Simulation summary

When monoclinic RbLiSO3·2H2O (space group Cm) is calculated with r²SCAN + spin-orbit coupling, the valence spin splitting is 0.00 meV and the conduction spin splitting is 8 meV.

When monoclinic NaPbCuS2 (space group P2/c) is calculated with r²SCAN + spin-orbit coupling, the valence spin splitting is 0.00 meV, the valence spin splitting coefficient α is 0.00 eV Å, the conduction spin splitting is 0.00 meV and the conduction spin splitting coefficient α is 0.00 eV Å.

When monoclinic Rb5KI6 (space group C2/m) is calculated with r²SCAN + spin-orbit coupling, the valence spin splitting is 0.00 meV, the valence spin splitting coefficient α is 0.00 eV Å, the conduction spin splitting is 0.00 meV and the conduction spin splitting coefficient α is 0.00 eV Å.

We ran r²SCAN + spin-orbit coupling on tetragonal Rb3CdBr5 (space group I4/mcm) and found that its valence spin splitting is 0.00 meV, its valence spin splitting coefficient α is 0.00 eV Å, its conduction spin splitting is 0.00 meV and its conduction spin splitting coefficient α is 0.00 eV Å.